Simulation summary

When monoclinic AgAlSSe (Cc, monoclinic) is calculated with PET-MAD-S 1.6+D3(BJ) (machine-learned potential), the mean atomic volume is 22.4 Å^3/atom.